Crystal; Symmetry; Functional; Result
cubic Ti₄Zn₃LaO₁₂; #204; r2SCAN+U; calculated energy gap Eg in the insulating spin channel 3.05 eV
K2SnCl4F2; C2/m; r2SCAN+rVV10; "hole effective mass at 4° from the normal to the ab plane 1.1 m₀; effective hole mass parallel to b 1.4 m₀; hole effective mass at 4° from the a axis 12 m₀"
tetragonal Al₄PtSc₅; #123; r²SCAN; "width of the hyperbolic frequency range 0.00 eV; avg. Im ε_inter for λ from 800 to 2500 nm 27"
triclinic C₈H₁₀F₂N₆O₃; #2; r2SCAN+rVV10; "2p orbital population per C atom (occupied states) 2.1; occupied C 2p band center relative to the valence band maximum -6.26 eV; 1s orbital population per H atom (occupied states) 0.5; occupied H 1s band center relative to the valence band maximum -7.55 eV; 2p orbital population per O atom (occupied states) 4.8; occupied O 2p band center relative to the valence band maximum -3.78 eV"
rhombohedral Ti₂MgCaO₆; #146; r²SCAN; "mn* parallel to the (001) plane 4.3 m₀; me*[001] 16 m₀"
TiCuGe; P-62m; r²SCAN; "abs(CQ) for Cu 1.80 MHz; highest-frequency Cu NQR line 0.999 MHz"
tetragonal Al₂Co₉Nb; #123; r²SCAN; "free-carrier plasma energy without interband screening 3.91 eV; smallest principal value of unscreened ħω_p 2.36 eV; lowest plasmon excitation energy 16.72 eV; total solar absorptance of an opaque surface 40 %; daylight transmission at 10 nm thickness 20 %; width of the hyperbolic frequency range 0.00 eV"
Zr2Ni2Ga; P4/mbm; r²SCAN; "ε″ (interband, 0.5 eV) 64; ε″ (interband, 0.75 eV) 39; ε″ (interband, 1 eV) 35; ε″ (interband, 1.25 eV) 40; ε″ (interband, 1.5 eV) 27; ε″ (interband, 2 eV) 21"